DFT results

formula  space group  system  functional  remark  result
clean molybdenum (110) surface  -  reaction Al(iBu)3 → C12H26Al* + H* (by C-H scission; Al(iBu)3 = triisobutylaluminium), 1.54 nm² of surface per supercell  r²SCAN+rVV10  not checked against measurements  reaction energy before product desorption, relative to the separated reactants, with the surface annealed -3.38 eV
aqueous SiH(GeH₃)₂-GeH₃ + HF₂⁻ reaction (Si–Ge cleavage, SiGe cluster model)  -  3 extra explicit H2O, [etchant] = 1 M, associative pathway  r²SCAN-D4/SMD//B3LYP-D4  this method missed its lab check  relative Gibbs energy of TS4 (2 H transfers, 25 °C, separated reactants taken as zero) 86.4 kJ mol⁻¹; relative Gibbs energy of the post-reaction complex (25 °C, separated reactants as zero) -21.9 kJ mol⁻¹
GaAs(100)-(2×2), ending in As-S pairs  -  -  PBEsol ΔSCF on r²SCAN+rVV10 geometries  its lab check passed, but had no case like this; its calibration, in a metal, may not carry over  Ga 2p3/2 binding energy (interior line, about 6 Å deep, referenced to the vacuum level, calibrated to one measured line) 1121.87 eV; As 3d5/2 binding energy (interior line, about 6 Å deep, referenced to the vacuum level, calibrated to one measured line) 46.09 eV
B4 Ca2 Rh5  Fmmm, #69  relaxed using the r2SCAN functional, a the shortest axis and c the longest  r²SCAN + spin-orbit coupling + Boltzmann transport with a constant mean free path  the same calculation in r2SCAN missed its lab check  Hall carrier density at 295 K from the absolute value of the average Hall coefficient 1.37 ×10²² cm⁻³; Hall mobility per nanometre of carrier mean free path (T = 295 K) 2.47 cm²/Vs
tetragonal (P42/nmc) phase of Hf₀.₅Zr₀.₅O₂ with cation-site Ta on 3.12% of cation sites and anion-site N on 1.56% of anion sites  -  zero stress, one Zr₁₆Hf₁₅TaO₆₃N special quasirandom structure (SQS)  LDA  the same calculation in r2SCAN+rVV10 missed its lab check; functionals disagree widely  average low-frequency dielectric constant at constant strain 47.6; lowest eigenvalue of the clamped static dielectric tensor 19.8; middle eigenvalue of the static dielectric tensor at fixed strain 59.6; ε_max^S (static, largest principal value) 63.3
reaction Nb(CH3O)5(g) + 2 SiCl4(g) → NbSi2(s) + 5 CO(g) + 7/2 H2(g) + 8 HCl(g)  -  -  CCSD(T) with measured sublimation enthalpies and rev-vdW-DF2's formation energy of the solid  -  ΔH_rxn(298 K) 11.64 eV
clean ruthenium (0001) surface  -  reaction Ru(EtCp)2 → C14H17Ru* + H* (by C-H scission; Ru(EtCp)2 = bis(ethylcyclopentadienyl)ruthenium) at a full inhibitor layer of (dimethylamino)trimethylsilane (bound by SiMe3(NMe2) → SiC5H14N* + ½ H2; 1.9 per nm²), less one molecule per cell,, at a gas pressure of 10 Pa, in a 1.57 nm² simulation cell  transition-state theory on optB88-vdW//r²SCAN+rVV10  not checked against measurements; an unconfirmed saddle; with estimated vibrations  decadic logarithm of the reverse reaction rate constant, k in s⁻¹, at 250 °C 9.8; log10 of the probability of reaction per gas-surface collision at 250 °C 0.0
ferroelectric t-BaTiO₃(001) (P4mm) between (001)-oriented platinum plates with no voltage across them  -  17 cation planes thick, ending in TiO2, at -2% biaxial strain, fcc Pt strained to fit the film, abrupt single-domain model, planes counted from the interface that the polarization points away from  r²SCAN+rVV10  not checked against measurements  average atoms-in-molecules (AIM) charge per cation in cation layer 7 2.28 e; average atoms-in-molecules (AIM) charge per cation in cation layer 8 1.56 e; average atoms-in-molecules (AIM) charge per cation in cation layer 9 2.28 e; average atoms-in-molecules (AIM) charge per cation in cation layer 10 1.56 e; average atoms-in-molecules (AIM) charge per cation in cation layer 11 2.28 e; average atoms-in-molecules (AIM) charge per cation in cation layer 12 1.56 e
RuF₅* on Al-terminated RuAl(100)  -  -  RPBE//rev-vdW-DF2  the same calculation in rev-vdW-DF2 missed its lab check  energy of adsorption (negative = exothermic) -7.77 eV; reaction energy of formation from solid ruthenium, gaseous HF and gaseous H₂ -3.61 eV
surface reaction CH₂C_ads → CH₂_ads + C_ads over Rh(111)  -  -  harmonic transition-state theory on RPBE//rev-vdW-DF2  -  decadic logarithm of the forward rate coefficient in s⁻¹ at 200 °C -3.9; decadic logarithm of the forward rate coefficient in s⁻¹ at 300 °C -1.0; decadic logarithm of the forward rate coefficient in s⁻¹ at 400 °C 1.1; log10 of the reverse rate coefficient in s⁻¹ per surface site at 300 °C, for unit coverages of the reacting species 3.5
OH-terminated amorphous Al₂O₃ (7.2 OH nm⁻²)  -  full inhibitor layer of pinacolborane (bound by HBpin + H* → BC6H12O2* + H2), lateral cell area 1.11 nm², 2.7 molecules per square nanometre  r²SCAN+rVV10  one patch of a glass that a learned potential made; the slab has a lower form  maximum pinhole diameter after loss of the most weakly bound molecule 3.3 angstrom; fractional surface coverage by the molecules' van der Waals spheres 0.85; maximum pinhole diameter 3.2 angstrom; mean molecular height above the surface, measured to the topmost atom 4.9 angstrom
gaseous BF(NH3)⁺  -  doublet, cation of: amminefluoroboron  ωB97X-D3(BJ)  -  B partial atomic charge (Hirshfeld) 0.41 e; F partial atomic charge (Hirshfeld) -0.05 e; Hirshfeld charge of the ammine ligand 0.64 e; Hirshfeld ρs(B) 0.80; Hirshfeld ρs(F) 0.07; net Hirshfeld spin of the NH3 fragment 0.13
transition state of the gas-phase silylation Ti(N(CH3)2)4 + Si2H6 → Ti(N(CH3)2)3(SiH3) + SiH3N(CH3)2  -  on the singlet potential energy surface  ωB97X-D3(BJ)  -  d(Si–N) of the forming bond 1.85 angstrom; Mayer bond order of the forming Si-N bond 0.74
the first transition state in the aqueous cleavage of the Al-O bond of Al(OH)2(H2O)-OAl(OH)2(H2O) (a cluster model of Al2O3) by H2PO4⁻  -  3 further explicit waters, etchant at 1 mol/L, a path on which the metal first binds the new group; at this point: Al-O forms  ωB97M-V/SMD//B3LYP-D4  -  Wiberg bond order (WBO) of the aluminum–oxygen bond to the leaving group 0.43; net atomic charge of the aluminum centre from intrinsic atomic orbitals 1.54 e; IAO-derived partial atomic charge on the O being displaced -0.91 e; forming-bond Al–O Wiberg index 0.15
the gas-phase reaction [Ge(OiPr)2]2 → 2 Ge(OiPr)2  -  -  a collision-limit estimate on PBE0-D3(BJ)  not checked against measurements; at the collision or kT/h limit  upper limit of log10 k∞ (k∞ in s⁻¹) at 400 °C 13.1
bare Si(100), with buckled dimers (p(2×2)) versus amorphous Si3N4 with 4.3 NH2 and 4.3 NH per nm²  -  initial uptake of BCl3 with no inhibitor, precursor partial pressure 10 Pa  transition-state theory on optB88-vdW//r²SCAN+rVV10 (no better than guessing on published processes)  r2SCAN+rVV10 missed its lab check on sticking probabilities; first steps on ideal surfaces, not a film's selectivity; one patch of a glass that a learned potential made; the limits are for a further step that takes 1 s or no time; the slab has a lower form; this approach missed its lab check on selectivity; uptake on bare Si may be too high  lower limit of log₁₀[r_uptake(bare Si)/r_uptake(Si₃N₄)] at 500 °C -1.7; lower limit of log₁₀[r_uptake(bare Si)/r_uptake(Si₃N₄)] at 600 °C -3.3; upper bound of log₁₀ of the uptake rate on bare silicon relative to Si₃N₄ at 500 °C 0.0; upper bound of log₁₀ of the uptake rate on bare silicon relative to Si₃N₄ at 600 °C 0.0